{"formula": "Ni3Nb2Mg", "sg": "P4/mmm, tetragonal", "case": "(001) biaxial strain, ε = -0.8%", "xc": "GGA-PBEsol", "remark": "without LO-TO splitting", "highest-frequency Γ mode without LO–TO splitting [cm-1]": 291}
{"formula": "Pb3PtLa", "sg": "I4mm, tetragonal", "xc": "PET-OMAD-S (machine-learned potential)", "remark": "without LO-TO splitting", "highest-frequency Γ mode without LO–TO splitting [cm-1]": 156}
{"formula": "CuGeAs2", "sg": "I-42d, tetragonal", "xc": "HSE", "remark": "without LO-TO splitting", "highest-frequency Γ mode without LO–TO splitting [cm-1]": 262}
{"formula": "PbGe8Si3", "sg": "P3m1, trigonal", "xc": "r²SCAN", "remark": "without LO-TO splitting", "highest-frequency Γ mode without LO–TO splitting [cm-1]": 390}
{"formula": "CuLiPd6Pt4", "sg": "I4/mmm, tetragonal", "xc": "GGA-PBEsol", "remark": "without LO-TO splitting", "highest-frequency Γ mode without LO–TO splitting [cm-1]": 427}
{"formula": "AlB2-type ZrB2", "sg": "P6/mmm", "case": "+1.5% shear strain between [0001] and [1-100]", "xc": "HSE", "remark": "without LO-TO splitting", "highest-frequency Γ mode without LO–TO splitting [cm-1]": 801}
{"formula": "In2Al5As4P3", "sg": "R3m", "case": "+0.5% biaxial strain in the (0001) plane", "xc": "r²SCAN", "remark": "without LO-TO splitting", "highest-frequency Γ mode without LO–TO splitting [cm-1]": 448}
{"formula": "BiZr2Sb", "sg": "R3m, rhombohedral", "case": "uniaxial [0001] strain of -2.25%, laterally clamped", "xc": "r²SCAN", "remark": "without LO-TO splitting", "highest-frequency Γ mode without LO–TO splitting [cm-1]": 222}
{"formula": "CuSrGe", "sg": "P63/mmc, hexagonal", "case": "(11-20) biaxial strain, ε = +1.6%", "xc": "HSE", "remark": "without LO-TO splitting", "highest-frequency Γ mode without LO–TO splitting [cm-1]": 216}
{"formula": "Cu2CaSiS4", "sg": "I-42m, tetragonal", "case": "in the SrCu2SiS4 lattice", "xc": "r²SCAN", "remark": "without LO-TO splitting", "highest-frequency Γ mode without LO–TO splitting [cm-1]": 507}
{"formula": "Zn4AgInLa6", "sg": "I4/mmm, tetragonal", "xc": "GGA-PBEsol", "remark": "without LO-TO splitting", "highest-frequency Γ mode without LO–TO splitting [cm-1]": 138}
{"formula": "IrPt4Al5", "sg": "P4/m", "xc": "PET-MAD-S 1.6 (machine-learned potential)", "remark": "without LO-TO splitting", "highest-frequency Γ mode without LO–TO splitting [cm-1]": 365}